Computed values

Task: estimate the r²SCAN+rVV10 result for AgV₄Te₈ (F-43m, #216).
Answer: plasma frequency 1.90 eV, rms Fermi velocity 3.98 ×10⁵ m/s, resistivity times mean free path 60.8 ×10⁻¹⁶ Ω m² and spin polarisation of current -98 %

Task: estimate the r²SCAN+rVV10 result for Ca₂RhSi (R3m, #160).
Answer: plasma frequency 4.33 eV, rms Fermi velocity 5.36 ×10⁵ m/s, resistivity times mean free path 15.2 ×10⁻¹⁶ Ω m², lowest plasma frequency 2.91 eV, highest plasma frequency 4.90 eV and resistivity times mean free path along best axis 12.5 ×10⁻¹⁶ Ω m²

Q: What does r2SCAN give for Pd₆Cu₅Ga (Cmmm, #65)?
A: The plasma frequency is 5.41 eV, the rms Fermi velocity is 8.40 ×10⁵ m/s, the resistivity times mean free path is 14.4 ×10⁻¹⁶ Ω m², the lowest plasma frequency is 5.24 eV, the highest plasma frequency is 5.56 eV and the resistivity times mean free path along best axis is 13.6 ×10⁻¹⁶ Ω m².

Q: What does r2SCAN give for Zr2Ni2Cu (Immm)?
A: The plasma frequency is 4.07 eV, the rms Fermi velocity is 3.68 ×10⁵ m/s, the resistivity times mean free path is 11.7 ×10⁻¹⁶ Ω m², the lowest plasma frequency is 3.12 eV, the highest plasma frequency is 5.30 eV and the resistivity times mean free path along best axis is 7.42 ×10⁻¹⁶ Ω m².

Q: What does r2SCAN give for SrMgInAl₂ (Imm2, #44)?
A: The plasma frequency is 4.22 eV, the rms Fermi velocity is 8.34 ×10⁵ m/s, the resistivity times mean free path is 23.9 ×10⁻¹⁶ Ω m², the lowest plasma frequency is 2.79 eV, the highest plasma frequency is 4.86 eV and the resistivity times mean free path along best axis is 18.4 ×10⁻¹⁶ Ω m².

Q: What does r²SCAN+rVV10 give for AsP (P-3m1, #164)?
A: The plasma frequency is 0.75 eV, the rms Fermi velocity is 2.94 ×10⁵ m/s, the resistivity times mean free path is 273 ×10⁻¹⁶ Ω m², the lowest plasma frequency is 0.70 eV, the highest plasma frequency is 0.85 eV and the resistivity times mean free path along best axis is 214 ×10⁻¹⁶ Ω m².

Q: What does r2SCAN give for CaY₅Au₆ (Cmmm, #65)?
A: The plasma frequency is 4.68 eV, the rms Fermi velocity is 6.00 ×10⁵ m/s, the resistivity times mean free path is 14.5 ×10⁻¹⁶ Ω m², the lowest plasma frequency is 4.40 eV, the highest plasma frequency is 4.99 eV and the resistivity times mean free path along best axis is 13.2 ×10⁻¹⁶ Ω m².

Q: What does r2SCAN give for Ag₂CdIn₂ (C2/m, #12)?
A: The plasma frequency is 6.29 eV, the rms Fermi velocity is 11.9 ×10⁵ m/s, the resistivity times mean free path is 15.0 ×10⁻¹⁶ Ω m², the lowest plasma frequency is 6.11 eV, the highest plasma frequency is 6.39 eV and the resistivity times mean free path along best axis is 14.7 ×10⁻¹⁶ Ω m².

Task: estimate the r2SCAN result for Sc₅In₂Bi (I4/mcm, #140).
Answer: plasma frequency 2.02 eV, rms Fermi velocity 2.40 ×10⁵ m/s, resistivity times mean free path 30.8 ×10⁻¹⁶ Ω m², lowest plasma frequency 1.98 eV, highest plasma frequency 2.04 eV and resistivity times mean free path along best axis 30.8 ×10⁻¹⁶ Ω m²

Q: What does r2SCAN give for YSc5Ir6 (Cmmm)?
A: The plasma frequency is 4.28 eV, the rms Fermi velocity is 6.50 ×10⁵ m/s, the resistivity times mean free path is 19.3 ×10⁻¹⁶ Ω m², the lowest plasma frequency is 3.62 eV, the highest plasma frequency is 5.31 eV and the resistivity times mean free path along best axis is 10.9 ×10⁻¹⁶ Ω m².

Q: What does r2SCAN give for Sc₆Mg₅Ga (Cmmm, #65)?
A: The plasma frequency is 3.03 eV, the rms Fermi velocity is 2.92 ×10⁵ m/s, the resistivity times mean free path is 17.3 ×10⁻¹⁶ Ω m², the lowest plasma frequency is 2.71 eV, the highest plasma frequency is 3.34 eV and the resistivity times mean free path along best axis is 14.3 ×10⁻¹⁶ Ω m².

Q: What does r2SCAN give for Y₂Mg₁₅Zn₂ (R-3m, #166)?
A: The plasma frequency is 3.29 eV, the rms Fermi velocity is 5.09 ×10⁵ m/s, the resistivity times mean free path is 24.9 ×10⁻¹⁶ Ω m², the lowest plasma frequency is 3.18 eV, the highest plasma frequency is 3.50 eV and the resistivity times mean free path along best axis is 22.4 ×10⁻¹⁶ Ω m².

Q: What does r2SCAN give for La4Ni2Rh (Fdd2)?
A: The plasma frequency is 2.08 eV, the rms Fermi velocity is 2.11 ×10⁵ m/s, the resistivity times mean free path is 27.0 ×10⁻¹⁶ Ω m², the lowest plasma frequency is 1.95 eV, the highest plasma frequency is 2.27 eV and the resistivity times mean free path along best axis is 22.8 ×10⁻¹⁶ Ω m².

Q: What does r2SCAN give for Zr₇Zn (P4/mmm, #123)?
A: The plasma frequency is 3.24 eV, the rms Fermi velocity is 2.86 ×10⁵ m/s, the resistivity times mean free path is 14.4 ×10⁻¹⁶ Ω m², the lowest plasma frequency is 2.90 eV, the highest plasma frequency is 3.39 eV and the resistivity times mean free path along best axis is 13.2 ×10⁻¹⁶ Ω m².

Task: estimate the r2SCAN result for BiSc6Se5 (C2/m).
Answer: plasma frequency 3.36 eV, rms Fermi velocity 4.15 ×10⁵ m/s, resistivity times mean free path 19.2 ×10⁻¹⁶ Ω m², lowest plasma frequency 2.77 eV, highest plasma frequency 3.65 eV and resistivity times mean free path along best axis 16.9 ×10⁻¹⁶ Ω m²

Q: What does r2SCAN give for ScV₆Sn₄ (R-3m, #166)?
A: The plasma frequency is 2.30 eV, the rms Fermi velocity is 2.84 ×10⁵ m/s, the resistivity times mean free path is 28.2 ×10⁻¹⁶ Ω m², the lowest plasma frequency is 1.71 eV, the highest plasma frequency is 2.54 eV and the resistivity times mean free path along best axis is 23.8 ×10⁻¹⁶ Ω m².

Q: What does r2SCAN give for NaTlN (C2/m, #12)?
A: The plasma frequency is 4.02 eV, the rms Fermi velocity is 6.59 ×10⁵ m/s, the resistivity times mean free path is 22.5 ×10⁻¹⁶ Ω m², the lowest plasma frequency is 2.41 eV, the highest plasma frequency is 4.64 eV and the resistivity times mean free path along best axis is 18.4 ×10⁻¹⁶ Ω m².

Task: estimate the r²SCAN+rVV10 result for FrTlH (R-3m, #166).
Answer: plasma frequency 0.49 eV, rms Fermi velocity 2.22 ×10⁵ m/s, resistivity times mean free path 533 ×10⁻¹⁶ Ω m², lowest plasma frequency 0.12 eV, highest plasma frequency 0.59 eV and resistivity times mean free path along best axis 370 ×10⁻¹⁶ Ω m²

Q: What does r2SCAN give for Ti₃C₂ (C2/m, #12)?
A: The plasma frequency is 3.40 eV, the rms Fermi velocity is 3.57 ×10⁵ m/s, the resistivity times mean free path is 15.6 ×10⁻¹⁶ Ω m², the lowest plasma frequency is 2.72 eV, the highest plasma frequency is 3.71 eV and the resistivity times mean free path along best axis is 13.3 ×10⁻¹⁶ Ω m².

Q: What does r2SCAN give for Sc₄Cu₃In (R-3m, #166)?
A: The plasma frequency is 4.47 eV, the rms Fermi velocity is 4.44 ×10⁵ m/s, the resistivity times mean free path is 11.3 ×10⁻¹⁶ Ω m², the lowest plasma frequency is 4.44 eV, the highest plasma frequency is 4.49 eV and the resistivity times mean free path along best axis is 11.2 ×10⁻¹⁶ Ω m².

Q: What does r2SCAN give for TiV₂Cu (P4mm, #99)?
A: The plasma frequency is 2.76 eV, the rms Fermi velocity is 2.02 ×10⁵ m/s, the resistivity times mean free path is 14.5 ×10⁻¹⁶ Ω m², the lowest plasma frequency is 2.37 eV, the highest plasma frequency is 2.94 eV and the resistivity times mean free path along best axis is 12.7 ×10⁻¹⁶ Ω m².

Task: estimate the r2SCAN result for Sc₄Sn₃ (I-43d, #220).
Answer: plasma frequency 0.70 eV, rms Fermi velocity 1.74 ×10⁵ m/s and resistivity times mean free path 223 ×10⁻¹⁶ Ω m²

Q: What does r²SCAN+rVV10 give for Sr₂Y₃Te₆ (C2/m, #12)?
A: The plasma frequency is 2.51 eV, the rms Fermi velocity is 5.36 ×10⁵ m/s, the resistivity times mean free path is 42.9 ×10⁻¹⁶ Ω m², the lowest plasma frequency is 2.19 eV, the highest plasma frequency is 2.68 eV and the resistivity times mean free path along best axis is 38.7 ×10⁻¹⁶ Ω m².

Task: estimate the r2SCAN result for V₂Pd₆Pt (C2/m, #12).
Answer: plasma frequency 2.61 eV, rms Fermi velocity 2.10 ×10⁵ m/s, resistivity times mean free path 16.8 ×10⁻¹⁶ Ω m², lowest plasma frequency 2.40 eV, highest plasma frequency 2.77 eV and resistivity times mean free path along best axis 15.2 ×10⁻¹⁶ Ω m²